Computed values

| Crystal | Symmetry | Method | Mean electron mass [m_e] |
|---|---|---|---|
| CuBSeS | Cc | r2SCAN | 0.45 |